Simulation summary

- ZrCdO2Br2 in P4mm: HSE06@PBE calculated lowest direct band-gap energy E_dir 2.980 eV
- lanthanum yttrium oxide La4Y2O9 in R3: B3LYP+D3(BJ)-ATM calculated lowest direct band-gap energy E_dir 6.023 eV